DFT results

r2SCAN+rVV10 run on C in P63/mmc finished: interlayer spacing in the crystal = 3.34 Å, shortest interlayer contact = 3.34 Å
r²SCAN run on Ba5Si2N6 in P212121, (001) surface, ending in Ba over BaN, from the bulk band edges (remark: The ionisation energy lies outside the usual range, so it may be wrong) finished: ionization potential = 1.28 eV